* Ba2RuSnO6 [P4/mmm, no. 123]: SevenNet-0 (machine-learned potential) (remark: not the ground state) minimum optical phonon frequency ω<sub>min</sub> at the Γ point (imaginary modes negative) 81.87 cm^-1
* Fe<sub>4</sub>Co<sub>5</sub>Ni [P4/mmm, #123]: EAM (force field) minimum optical phonon frequency ω<sub>min</sub> at the Γ point (imaginary modes negative) 88.46 cm^-1
* Ruddlesden-Popper barium orthostannate, -3.6% equibiaxial strain in (001), other strain components zero: rigid-ion Morse (force field) minimum optical phonon frequency ω<sub>min</sub> at the Γ point (imaginary modes negative) 91.66 cm^-1
* Sc2ZrN2S2 [P-6m2]: PET-OMAD-S (machine-learned potential) minimum optical phonon frequency ω<sub>min</sub> at the Γ point (imaginary modes negative) -90.46 cm^-1
* CuO (cupric oxide) [P4<sub>2</sub>/mmc, #131], uniaxial strain ε = +2% along [110]: PBE minimum optical phonon frequency ω<sub>min</sub> at the Γ point (imaginary modes negative) 171.7 cm^-1
* Hf<sub>2</sub>Zr<sub>3</sub>S<sub>10</sub>, freestanding sheet, in-plane strain: -2.4%, biaxial: PBE minimum optical phonon frequency ω<sub>min</sub> at the Γ point (imaginary modes negative) 23.54 cm^-1
* ZnMnTe<sub>2</sub> [P-3m1, #164]: LDA (remark: not the ground state) minimum optical phonon frequency ω<sub>min</sub> at the Γ point (imaginary modes negative) 80.65 cm^-1
* GaAlSb<sub>2</sub> [R3m, #160], uniaxial [0001] strain of -2.25%, laterally clamped: PBEsol minimum optical phonon frequency ω<sub>min</sub> at the Γ point (imaginary modes negative) 40.00 cm^-1
* Zn<sub>3</sub>SeTe<sub>2</sub> [I-4m2, #119], uniaxial [001] strain of +2.4%, laterally clamped: PBEsol minimum optical phonon frequency ω<sub>min</sub> at the Γ point (imaginary modes negative) 52.02 cm^-1
* SnSi<sub>3</sub>C<sub>4</sub> [P-43m, #215], uniaxial strain ε = -1.6% along [111]: r2SCAN minimum optical phonon frequency ω<sub>min</sub> at the Γ point (imaginary modes negative) 228.3 cm^-1, orientationally averaged electronic relative permittivity ε<sub>r</sub>,∞ 7.313, zero-frequency electronic refractive index (directional average) 2.704
* PbSi<sub>7</sub> [Amm2, #38]: PET-OMat-S (machine-learned potential) minimum optical phonon frequency ω<sub>min</sub> at the Γ point (imaginary modes negative) 36.37 cm^-1
* InCuAl<sub>2</sub>O<sub>4</sub> [P-6m2, #187]: PBE minimum optical phonon frequency ω<sub>min</sub> at the Γ point (imaginary modes negative) 57.47 cm^-1
* MgCdS<sub>2</sub> [P3m1, #156], at a pressure of 2 GPa: LDA minimum optical phonon frequency ω<sub>min</sub> at the Γ point (imaginary modes negative) 55.65 cm^-1
* BN (boron nitride) [Fmm2, #42], uniaxial [010] strain of +2%, laterally clamped: rev-vdW-DF2 minimum optical phonon frequency ω<sub>min</sub> at the Γ point (imaginary modes negative) 748.1 cm^-1
* HfZr<sub>2</sub>TiO<sub>8</sub> [Cmmm, #65], -2% biaxial strain parallel to (001): PBE minimum optical phonon frequency ω<sub>min</sub> at the Γ point (imaginary modes negative) 64.45 cm^-1, orientationally averaged electronic relative permittivity ε<sub>r</sub>,∞ 5.632, zero-frequency electronic refractive index (directional average) 2.373
* InScN2 [P-4m2]: PBE minimum optical phonon frequency ω<sub>min</sub> at the Γ point (imaginary modes negative) 157.1 cm^-1
* CsRbPb<sub>2</sub>Br<sub>6</sub> [P4/mmm, #123]: PET-MAD-S 1.6 (machine-learned potential) minimum optical phonon frequency ω<sub>min</sub> at the Γ point (imaginary modes negative) -26.81 cm^-1
* CsLaZr2O6 [Amm2]: r2SCAN minimum optical phonon frequency ω<sub>min</sub> at the Γ point (imaginary modes negative) -32.41 cm^-1
* Ru2NiSi6 [Immm]: MACE-MPA-0 (machine-learned potential) minimum optical phonon frequency ω<sub>min</sub> at the Γ point (imaginary modes negative) 84.85 cm^-1
* Al3B5Si [Amm2]: PET-MAD-S 1.6 (machine-learned potential) minimum optical phonon frequency ω<sub>min</sub> at the Γ point (imaginary modes negative) 134.3 cm^-1
* CaF2-type cobalt disilicide, at a pressure of 6 GPa: r2SCAN minimum optical phonon frequency ω<sub>min</sub> at the Γ point (imaginary modes negative) 359.3 cm^-1
* Ta3VO10 [Pm]: LDA minimum optical phonon frequency ω<sub>min</sub> at the Γ point (imaginary modes negative) -246.9 cm^-1
* CsNaSe [P4/nmm, #129]: PBEsol minimum optical phonon frequency ω<sub>min</sub> at the Γ point (imaginary modes negative) 48.69 cm^-1, orientationally averaged electronic relative permittivity ε<sub>r</sub>,∞ 4.250, zero-frequency electronic refractive index (directional average) 2.062, birefringence Δn (n<sub>e</sub> − n<sub>o</sub>) -0.008
* tetrataenite (NiFe): SevenNet-l3i5 (machine-learned potential) minimum optical phonon frequency ω<sub>min</sub> at the Γ point (imaginary modes negative) 186.6 cm^-1